A Cl atom (bonded to Hf of the surface) of reacted HfCl4 (split into Cl3Hf (on Hf and O) and Cl (on Hf)) on hydroxylated monoclinic HfO2(-111), with 2.3 terminal OH and 2.3 bridging OH per nm² (coverage 0.76 per nm²) was studied in r²SCAN+rVV10 (remark: other products may be lower), where its bond length Cl-Hf (to the surface) equals 2.44 Å and its height above the adsorbate-free surface's top heavy atom equals 0.8 Å.